Simulation summary

TS2 for Y–O bond cleavage in Y(OH)2(H2O)-OY(OH)2(H2O) (Y2O3 cluster model) by aqueous HF2⁻, 3 further explicit waters, etchant at 1 mol/L, a path on which the metal first binds the new group; at this point: Y-F forms
functional: B3LYP-D4/C-PCM
magnitude of the imaginary vibrational frequency: 96 cm^-1

Ge, N-Al pair (N(Ge)–Al(Ge)), net magnetization 0 μB (q = 0), 1 μB (q = -1)
functional: DFT-HSE06
remark: one charge is never the lowest (negative U); the carrier changes its orbital on the way; such barriers missed their lab check, and real ones can be far lower
classical hole capture barrier at charge -1 from the configuration coordinate diagram: 0.00 eV

Ru2Al3 (I4/mmm), free-standing 1.09 nm thick (110) film, 5 atomic layers, 300 K, current along [1-10]
functional: DFT-r2SCAN
remark: not checked against measurements
G_ball/W (ΔE_F = -0.2 eV): 6.02 G₀/nm
G_ball/W (ΔE_F = -0.1 eV): 6.18 G₀/nm
G_ball/W (ΔE_F = +0.1 eV): 5.87 G₀/nm
G_ball/W (ΔE_F = +0.2 eV): 5.25 G₀/nm

bixbyite-phase In2O3(111) after hydroxylation, with 3.4 OH/nm² in bridging positions, surface O atom (bonded to 3 In, and to Sn of the adsorbate; 0.6 Å below the adsorbate-free surface's top heavy atom) beside the adsorbed product of the step O-Sn(NMe2)3* + H2O → O-Sn(NMe2)2(OH)* + HNMe2 (earlier: Sn(NMe2)4 binds at O-H and loses NMe2 as HNMe2), adsorption density 0.56 nm⁻²
functional: HSE06 ΔSCF on r²SCAN+rVV10 geometries
remark: its lab check passed, but had no case like this; the product may have lower forms
BE(O 1s) relative to E_vac of the surface prior to adsorption (single-line experimental calibration): 533.91 eV
O 1s binding energy shift relative to the substrate peak: 0.08 eV

Ni2Si (Pnma), freestanding 0.81-nm-diameter nanowire oriented along the [100] direction, wire stoichiometry Ni16Si8, 24 atoms in the 1D unit cell
functional: DFT-r2SCAN
remark: partly reconstructed from the ideal cut
DOS at E_F: 0.396 states/(eV atom)

the reaction SiH3CH3* → CH3* + SiH3* on Co/Si-terminated CoSi(100) precovered with 3.4 CO per nm², 1.17 nm² cell
functional: harmonic transition-state theory on RPBE//rev-vdW-DF2
decadic logarithm of the forward rate coefficient in s⁻¹ at 200 °C: 0.3
decadic logarithm of the forward rate coefficient in s⁻¹ at 300 °C: 2.5
decadic logarithm of the forward rate coefficient in s⁻¹ at 400 °C: 4.1
log10 of the reverse rate constant in s⁻¹ at 300 °C, per site at unit coverages: 3.3
common logarithm of the reaction probability per surface collision from the gas phase at 300 °C, layer blocking not included: -9.2

Cl at the Σ7 (0001) twist grain boundary in hcp Ru, 0.75 solute atoms per nm²
functional: RPBE
remark: the same calculation in r2SCAN missed its lab check
minimum segregation energy over all sites, relative to the most stable bulk Ru site (negative if bound): -1.17 eV

hydroxylated m-HfO2(-111) with terminal and bridging OH coverages of 2.3 and 2.3 nm⁻², Si atom (in C5H12CuSi; bonded to 4 C) of the adsorbed product of the step O-H* + Cu(hfac)(vtms) → O-Cu(vtms)* + Hhfac (vtms = vinyltrimethylsilane), adsorption density 0.76 nm⁻²
functional: r²SCAN+rVV10
remark: the product may have lower forms
distance from Si to its nearest bonded C neighbour: 1.87 Å
d_max(Si–C): 1.88 Å
z − z(top heavy atom of the adsorbate-free surface): 2.6 Å